Simulation summary

Task: estimate the r2SCAN-D4//ωB97X-D3(BJ) result for gaseous SiH2(OH)2 (name: dihydroxysilane) (remark: not checked against measurements).
Answer: vertical IE 11.04 eV and adiabatic ionization potential 10.23 eV

Q: What does RPBE//rev-vdW-DF2 give for the cyclo[CH(SiH₂)CHCHCHCH](a) → cyclo[CH(SiH)CHCHCHCH](a) + H(a) step on a Mo₃Si(110) slab with Si termination (remark: not checked against measurements)?
A: The ΔE_rxn (species adsorbed separately) is -0.01 eV.

Task: estimate the r²SCAN result for a free-standing 0.57 nm diameter [110] nanowire of RhAl [Pm-3m] (8 atoms per repeat, as Al4Rh4).
Answer: N(EF) 0.421 states/(eV atom)

Task: estimate the transition-state theory on rev-vdW-DF2//r2SCAN+rVV10 result for dicarbonyl(cyclopentadienyl)cobalt adsorbed on a full inhibitor layer of bis(dimethylamino)dimethylsilane (bound by SiMe2(NMe2)2 + H* → SiC4H12N* + C2H7N; 0.7 per nm²) on methyl-terminated amorphous SiO₂ with residual OH (2.8 Si-CH₃ and 1.4 OH per nm²), a model of SiOCH (1.45 nm² cell, gas at 10 Pa) (remark: not checked against measurements; one patch of a glass that a learned potential made; the slab may have a lower form; with estimated vibrations).
Answer: log10 θeq of the intact molecule at 250 °C, neglecting reactions -9.2